First-principles data

## GaFe₈ (space group I4/mmm)
MACE-MPA-0 (machine-learned potential) results
B_0: 175 GPa

## spinel zinc aluminum selenide
r2SCAN meta-GGA results
B_0: 76 GPa
measured: ZnAl2Se4 (defect chalcopyrite, I-4): bulk modulus 43.7 GPa (second-order Birch-Murnaghan fit, high-pressure X-ray diffraction)

## Sn₂Si₅C₆Ge (space group R3m)
PET-MAD-S 1.6 (machine-learned potential) results
B_0: 165 GPa

## RhYPO (space group P4/nmm)
DFT (PBEsol) results
B_0: 120 GPa

## Mn2FePtNi4 (space group Cmmm)
MACE-MPA-0 (machine-learned potential) results
remark: doubtful: it relaxed to a cell whose proportions differ from the given one's by over 8%
B_0: 156 GPa

## Sn₂CdMgF₁₂ (space group I4/mmm)
PET-MAD-S 1.6+D3(BJ) (machine-learned potential) results
B_0: 52 GPa

## Sn₄CuAu₂ (space group C2/m)
DFT (PBEsol) results
B_0: 78 GPa

## CuPd₂Sc₃ (space group P4/mmm)
DFT (PBEsol) results
B_0: 114 GPa

## Ac4Cd4As3PO4 (space group I4mm)
SevenNet-0 (machine-learned potential) results
B_0: 74 GPa

## LiRbH₂Br₃Cl (space group P1)
PET-MAD-S 1.6 (machine-learned potential) results
B_0: 12 GPa

## BeCd4Te5 (space group Imm2)
SevenNet-l3i5 (machine-learned potential) results
B_0: 37 GPa

## Ru4Co4NiRh3 (space group Fmm2)
MACE-MPA-0 (machine-learned potential) results
B_0: 252 GPa